Within PBEsol on HSE06 geometries, iron in an interstitial position in Ge (at the measured lattice, charge +1, spin 3/2, about C3v symmetry, nucleus: Ge with 4 Ge at 2.43 to 2.44 Å, 4.99 Å from the atom with the most spin) is found to have an integrated spin magnetization in the atom's Voronoi volume of 0.026 electrons.

Within r2SCAN, SiC (F4̄3m) (constant hydrostatic P = 4 GPa, tension ∥ [100], other σ_ij relaxed, σ and ε referenced to the state under P alone) (remark: not checked against measurements) is found to have a theoretical tensile strength, taken at the first true-stress peak of 105.1 GPa and an engineering tensile strain at peak stress of 35 %.

Zn-Si co-doped wurtzite AlN with 16.7% Zn and 16.7% Si on the cation sites (biaxially strained (-2%) (0001) film, single Al₃₂Zn₈Si₈N₄₈ SQS, coherent polarization reversal through the layered hexagonal phase) was studied in PBEsol (remark: not checked against measurements), where its ΔE_sw (switching barrier) equals 599.4 meV per formula unit, its energy of the switched state relative to the initial state, with the dopant sites unchanged equals 0.4 meV per formula unit and its P_s = ΔP/2 along the c axis equals 146.9 μC cm⁻².

Within HSE06, an Al vacancy near the interface of SiO₂ on the polar faces of Al₀.₂₅Ga₀.₇₅N (3.1 Å from interface 1 toward the Al₀.₂₅Ga₀.₇₅N bulk, metal-polar (0001) Al₀.₂₅Ga₀.₇₅N/SiO₂ boundary, bonds to 4 N) (remark: one site in one model; the defect moves or rebonds away from this site; this method missed its lab check) is found to have a Fermi contact coupling of 14N at the atom carrying the most spin, charge state +4 of 31.2 MHz.